Simulation summary

[RPBE] Mo (bcc) grain boundary (Σ3, twist, (110) plane) with Si solute, 1 solute atom per 0.84 nm² (remark: the same calculation in r2SCAN missed its lab check): segregation energy at the preferred site with respect to the substitutional position in bulk Mo (negative = exothermic) = -0.13 eV